Simulation summary

Tl2HgSiSe4 in I-42m, neutral Si vacancy, 32-atom cell by DFT-PBEsol → theoretical widest DOS gap near the Fermi level E_F 0.399 eV, theoretical HOMO-LUMO energy gap ΔE_HL 0.399 eV